compound & system & theory & remark & reaction energy ΔE for taking up the ligand [eV] \\
\hline
α-AlF3(01-12) at its fivefold site & reaction Al(acnac)* + F* + Hacnac(g) → Al(acnac)2* + HF(g) (acnac = 4-iminopent-2-en-2-olate) at a top Al atom (originally bonded to 5 F), 1.92 nm² cell & rev-vdW-DF2//r2SCAN+rVV10 & not checked against measurements; a state may be metastable & 0.51 \\
HfF4 (-111) & reaction HfCl3* + F* + SiCl4(g) → HfCl4* + SiFCl3(g) at a top Hf atom (originally bonded to 6 F), simulation cell with a 1.78 nm² cross-section parallel to the surface & RPBE//r2SCAN+rVV10 & not checked against measurements; a state may be metastable & 0.48 \\
β-ZrF4 (-111) facet & reaction Zr(HCOO)2* + F* + HCOOH(g) → Zr(HCOO)3* + HF(g) at a top Zr atom (originally bonded to 6 F), simulation cell with a 1.80 nm² cross-section parallel to the surface & HSE06-D3(BJ)//r2SCAN+rVV10 & not checked against measurements & -0.22 \\
fluorinated α-phase Al2O3(0001) with 10.2 F per square nanometre & reaction Al* + THF(g) → Al(THF)* at a top Al atom (originally bonded to 3 F and 3 O), rebuilt surface geometry, in-plane cell area 1.37 nm² & rev-vdW-DF2//r2SCAN+rVV10 & not checked against measurements; the surface has many rebuilt forms, and lower ones may exist & -2.08 \\
six-coordinated surface site of GaF3(01-12) & reaction Ga* + F* + Si(CH3)3(OCH3)(g) → Ga(OCH3)* + SiF(CH3)3(g) at a top Ga atom (originally bonded to 6 F), simulation cell with a 2.01 nm² cross-section parallel to the surface & ωB97M-V//r2SCAN+rVV10 & not checked against measurements; a state may be metastable & -0.80 \\
fluorinated (-111) facet of m-HfO2 carrying 18.3 F per square nanometre & reaction HfBr3* + F* + SiBr4(g) → HfBr4* + SiFBr3(g) at a top Hf atom (originally bonded to 6 F; already out on the surface, 6.3 Å from its lattice site), rebuilt surface geometry, in-plane cell area 1.31 nm² & rev-vdW-DF2//r2SCAN+rVV10 & not checked against measurements; a state may be metastable; the surface has many rebuilt forms, and lower ones may exist; the surface is metastable, as it has a lower form & 0.04 \\
GaN(0001) with 3 F per 4 outermost Ga atoms & reaction Ga(hfac)* + F* + Hhfac(g) → Ga(hfac)2* + HF(g) at a top Ga atom (originally bonded to 3 N and 3 F), simulation cell with a 1.40 nm² cross-section parallel to the surface & rev-vdW-DF2//r2SCAN+rVV10 & not checked against measurements; a state may be metastable; crowded by its periodic images; the polar slab has an unscreened field & 2.45 \\